Compound  System  Theory  Remark  Result
gas-phase ion-pair formation e⁻ + n-C6H14 → CH3CH2CHCH2CH2CH3⁺ + H⁻ + e⁻  parent molecule: hexane  r²SCAN-D4//ωB97X-D3(BJ)  not checked against measurements  thermochemical threshold energy at 0 K 10.26 eV
gas-phase reaction CoCl2 → CoCl + Cl  -  a collision-limit estimate on ωB97M-V//PBE0-D3(BJ)  not checked against measurements  log10 of an upper bound on the high-pressure rate constant in s⁻¹ (200 °C) -28.9; log10 of an upper bound on the high-pressure rate constant in s⁻¹ (300 °C) -21.0; log10 of an upper bound on the high-pressure rate constant in s⁻¹ (400 °C) -15.4
oxidative addition reaction Ir(CH2CHCH2)(CO)2 + SiH2Cl2 → IrH(CH2CHCH2)(SiHCl2)(CO)2 in the gas phase  -  transition-state theory with Eckart tunneling on r²SCAN-D4//ωB97X-D3(BJ)  the same calculation in ωB97M-V missed its lab check on rates; overstated, as the saddle lies below the reactants; may be far slower at low pressure  log10 of the rate constant in cm³ molecule⁻¹ s⁻¹ (100 °C, high-pressure limit) -14.7; log10 of the rate constant in cm³ molecule⁻¹ s⁻¹ (200 °C, high-pressure limit) -14.8; log10 of the rate constant in cm³ molecule⁻¹ s⁻¹ (300 °C, high-pressure limit) -14.9; log10 of the rate constant in cm³ molecule⁻¹ s⁻¹ (400 °C, high-pressure limit) -14.9
clean C54-TiSi2(001) surface  reaction HfCpCl3 → HfCl3* + C5H5* (HfCpCl3 = trichloro(cyclopentadienyl)hafnium), 1.57 nm² cell  r²SCAN+rVV10  this method missed its lab check on barriers; a higher saddle may lie on the way; includes a rearrangement of the surface; other bonds change too; the slab has a lower form  activation barrier (from the adsorbed state) 0.53 eV